Simulation summary

tetragonal (P42/nmc) HfO2 with Ce on 12.5% of the cation sites, with the dopants clustered on neighbouring sites, stress-free, Hf28Ce4O64 cell | r²SCAN (remark: not checked against measurements; the tetragonal cell is distorted, and is tetragonal only on average; the cell is held, and may deform if free) | mean optical dielectric constant: 4.98